Within GGA-PBE, a hafnium dopant on a zirconium site in ZrTiC2 [R-3m, no. 166] (1-in-7 replacement) is found to have a lattice parameter a of 3.208 Å, a cell length c of 15.62 Å, a mean distance between the dopant and its 6 nearest neighbours of 2.299 Å and a relative change in volume per atom of -0.315 %.
B27 titanium monosilicide was studied in GGA-PBEsol, where its V/N equals 14.5 Å³ per atom.
Sc3SN2 [Immm, no. 71] was studied in GGA-PBE, where its V/N equals 13.6 Å³ per atom.
Bi5Sb3Te3Se3 [Cm, no. 8] was studied in PET-OMAD-S+D3(BJ) (machine-learned potential), where its V/N equals 29.1 Å³ per atom.
Within PET-OMat-S (machine-learned potential), MgAg2 [C2/m, no. 12] is found to have a formation energy from the elements of -0.14 eV atom⁻¹.
Within GGA-PBEsol, the (110) surface of CoRu [P4/mmm] (10.8 Å film) is found to have a γ_surf of 3.21 J/m².
Within r2SCAN meta-GGA, Ca2Ti2MnO8(1 1 0) [C2/m, no. 12] (10.4 Å thick film) (remark: doubtful: it includes the strain energy of another functional's geometry) is found to have a γ_surf of 1.04 J/m².
Within SevenNet-l3i5+D3(BJ) (machine-learned potential), a sheet of Bi2Sb2Se3S3 [Cm] (2 layers) is found to have an energy of cleavage of 0.42 J/m².